First-principles data

Q: What does ωB97M-V//r²SCAN+rVV10 give for the etch step (*Si)GeI3 + I2(g) → *SiI + GeI4(g) (I2 breaking the last Ge-Si back bond) on Si(111) capped by a monolayer of H, one on each topmost Si (1.15 nm² cell) (remark: not checked against measurements; crowded by its periodic images)?
A: The E_ads before reaction (negative = bound) is -0.54 eV.

Task: estimate the HSE06-D3(BJ)//r²SCAN+rVV10 result for the reaction N-H* + Sn(NMe2)4 → N-Sn(NMe2)3* + HNMe2 (first ligand exchange) on α-cristobalite SiO2(101) slab bearing 4.9 NH2 groups per square nanometer of surface (1.63 nm² cell) (remark: not checked against measurements; the surface is metastable, as it has a lower form).
Answer: E_ads before reaction (negative = bound) -0.93 eV, reaction energy with both reactants and products at infinite separation -0.76 eV, E(separated products, best site found) − E(separated reactants) -0.89 eV, ΔE_rxn from the separated reactants to the adsorbed products, prior to desorption -0.71 eV and ΔE_des of the gaseous product -0.06 eV